DFT results

At the r2SCAN level, Al5N2As3 in R3m shows a lowest optical phonon at the zone centre (negative if imaginary) of 58.10 cm⁻¹.